Calculated properties

r2SCAN gives FeCoNi2Al4 (space group P4/mmm) a bulk modulus K of 162 GPa.